First-principles data

Calculations on Fr₂PtSb₂ (Cmcm, no. 63) with r2SCAN+rVV10 yield an occupation n_5d per Pt atom of 9.2, a centroid of the occupied Pt 5d PDOS (E_VBM = 0) of -2.09 eV, an occupation n_5s per Sb atom of 1.7, a centroid of the occupied Sb 5s PDOS (E_VBM = 0) of -8.65 eV, an occupation n_5p per Sb atom of 3.8 and a centroid of the occupied Sb 5p PDOS (E_VBM = 0) of -1.91 eV.
Calculations on C₁₀H₁₂ClN₃O (P-1, no. 2) with r2SCAN+rVV10 yield an absolute value of the nuclear quadrupole coupling constant of chlorine of 4.44 MHz and a max. NQR freq. (Cl) of 2.44 MHz.
Calculations on MnNi14Al (P4/mmm) with r²SCAN yield a formation energy per atom of -0.13 eV/atom.
Calculations on La₄Pd (I4/m, no. 87) with r²SCAN yield an imaginary dielectric function ε_2 (interband only) at 3 eV of 9.6 and an imaginary dielectric function ε_2 (interband only) at 5 eV of 5.1.
Calculations on NaCO₂Cl (C2/m, no. 12) with r²SCAN yield an electron m* at 7° relative to the a–b plane normal of 0.50 m_0, an effective electron mass at 7° to the a direction of 0.60 m_0 and an electron m* (∥ b) of 0.70 m_0.
With r²SCAN, we obtain for KNaS2O7 (P-1) an occupation n_3p per K atom of 6.0, a centroid of the occupied K 3p PDOS (E_VBM = 0) of -10.56 eV, an occupation n_3p per S atom of 1.3, a centroid of the occupied S 3p PDOS (E_VBM = 0) of -6.10 eV, an occupation n_2p per O atom of 4.9 and a centroid of the occupied O 2p PDOS (E_VBM = 0) of -2.69 eV.
With r²SCAN, we obtain for Gd₂CI (P6₃/mmc, no. 194) a principal EFG component V_zz at the I site of 20.5 ×10²¹ V/m², a (V_xx − V_yy)/V_zz at the I site of 0.00, an absolute value of the nuclear quadrupole coupling constant of iodine of 341 MHz and a max. NQR freq. (I) of 102 MHz.
With r2SCAN+rVV10, we obtain for SiOF₂ (Pbcm, no. 57) a principal EFG component V_zz at the Si site of -1.77 ×10²¹ V/m², a (V_xx − V_yy)/V_zz at the Si site of 0.98, a principal EFG component V_zz at the O site of 9.98 ×10²¹ V/m², a (V_xx − V_yy)/V_zz at the O site of 0.10, an absolute value of the nuclear quadrupole coupling constant of oxygen of 6.18 MHz and a max. NQR freq. (O) of 1.85 MHz.
With r2SCAN+U+rVV10, we obtain for CsRb2Cu2Cl6 (C2/m) a V/N of 31.8 Å³ per atom.
With r²SCAN, we obtain for VRuRhGe (I-4m2, no. 119) a density of 10 g/cm^3.
Calculations on CsPaMoO₆ (Imma, no. 74) with r²SCAN yield a Bader volume averaged over Cs sites of 39.8 Å3, a Bader volume averaged over Pa sites of 15.8 Å3, a Bader volume averaged over Mo sites of 8.4 Å3 and a Bader volume averaged over O sites of 15.9 Å3.
With r2SCAN+rVV10, we obtain for KPbPmBr6 (P-31c) a hole effective mass in the ab plane of 6.5 m_0 and a hole mass parallel to the c-axis of 7.2 m_0.